Computed values

| Compound | Space group | Case | Theory | Remark | Isotropic ¹¹⁵In hyperfine coupling a [MHz] | Axial ¹¹⁵In hyperfine coupling b (A∥ = a + 2b) [MHz] |
|---|---|---|---|---|---|---|
| bixbyite In2O3 | Ia-3 | vacancy of In next to interstitial H, charge -1, spin 1/2, on the In site with 6 O at a mean 2.19 Å, about C1 symmetry, nucleus: In with 6 O at 2.09 to 2.21 Å, 2.18 Å from the atom with the most spin | PBEsol on HSE06 geometries | this charge is never the stable one; the isotropic part lacks core polarization | -116 | -2.46 |